tetragonal CdLi2GeTe4 in I-42m, No. 121 / HSE06 hybrid DFT / calculated minimum direct band gap 1.58 eV
monoclinic HgAg2GeS4 in Pc, No. 7 / Boltzmann equation in r2SCAN / mean fractional phonon linewidth at room temperature from r²SCAN Boltzmann transport calculations 8.77 %
monoclinic Nd2GeO5 in P21/c, No. 14 / r2SCAN meta-GGA / κL along a at room temperature (BTE, r2SCAN) 1.37 W/mK / phonon thermal conductivity along b at room temperature from r²SCAN Boltzmann transport calculations 1.47 W/mK / c-axis lattice thermal conductivity at room temperature from the Boltzmann transport equation with r2SCAN 1.65 W/mK / r2SCAN BTE mean free path Λ50 at 50% thermal conductivity accumulation at room temperature 5.1 nm / direction-averaged phonon thermal conductivity of the isotopically pure crystal at room temperature from the Boltzmann transport equation with r2SCAN 1.51 W/mK / Γ_4ph/Γ_total of heat-carrying phonons at room temperature (r2SCAN, BTE) 21.1 %
cubic MgTb2S4 in Fd-3m, No. 227 / HSE06 hybrid DFT (remark: 4f levels left out) / calculated minimum direct band gap 2.65 eV
Mn2CrSbO6 in R3 / r2SCAN+U / magnetization M 0.00 μB/atom
orthorhombic ordered Sn0.75Ge0.25O2 in Immm, No. 71 / r2SCAN, quasi-harmonic to first order / r2SCAN-calculated average linear thermal expansivity at room temperature 4.4 ×10⁻⁶ K⁻¹ / mean αL (r²SCAN, 300–1000 K) 5.8 ×10⁻⁶ K⁻¹ / mode-averaged Grüneisen parameter at room temperature calculated with the r²SCAN functional 1.01 / αV BT (300 K, r²SCAN) 2.67 MPa/K / r2SCAN a-axis CTE at room temperature 3.5 ×10⁻⁶ K⁻¹ / axial thermal expansivity along b at room temperature from r²SCAN 4.5 ×10⁻⁶ K⁻¹
tetragonal ordered Hg0.5Cd0.5Te in P-4m2, No. 115, temperature: 300 / Boltzmann equation in the hybrid HSE06 / mean phonon thermal conductivity at room temperature from Boltzmann transport with the HSE06 hybrid functional 1.64 W/mK / phonon thermal conductivity κph in the direction where it is lowest, from the Boltzmann equation with HSE06 at room temperature 1.47 W/mK / κph anisotropy ratio (max/min, 300 K, HSE06-BTE) 1.17 / phonon ⟨Γ/ω⟩ at room temperature (HSE06, BTE) 4.90 %
half-Heusler NiYSb / r2SCAN+rVV10 / rigidity modulus 63 GPa / Young's modulus E 157 GPa
tetragonal ZnLi2SiTe4 in I-42m, No. 121 / r2SCAN+rVV10, without spin-orbit coupling, over all directions / effective mass of electrons 0.27 m_e
SrS2 in I4/mcm / r2SCAN+rVV10 / D_calc 3.55 g/cm³ / energy relative to competing phases 3 meV per atom / E_coh per atom 4.34 eV per atom
(10-10) hexagonal V2Ti3Ge3 surface in P63/mcm, No. 193 / r2SCAN meta-GGA / work function 4.88 eV
hexagonal Sc2SbTe in P63/mmc, No. 194 / r2SCAN meta-GGA / charge-current spin polarization Pj (majority spin positive) 0.00 % / ωp,min over all directions 2.01 eV / largest principal value of the plasma frequency tensor 3.59 eV / ρ0λ 20.3 10⁻¹⁶ Ω m² / best-axis resistivity scaling figure of merit ρ0 × λ 16.1 10⁻¹⁶ Ω m² / resistivity scaling figure of merit ρ0 × λ (worst axis) 42.4 10⁻¹⁶ Ω m²
MnAs2Se4 in C2/m / HSE06 hybrid DFT / calculated minimum direct band gap 1.38 eV / calculated energy gap including spin-orbit interaction 1.20 eV
tetragonal Sc2BC2 in I4/mmm, No. 139 / r2SCAN with the coupling to phonons / Sommerfeld constant γ from r2SCAN 5.24 mJ/(mol K²)
monoclinic NbAlO4 / HSE06 hybrid DFT / calculated bandgap energy 5.11 eV
Zn4SeS3 in R3m / r2SCAN+rVV10 / D_calc 4.51 g/cm³ / energy relative to competing phases 9 meV per atom / E_coh per atom 3.26 eV per atom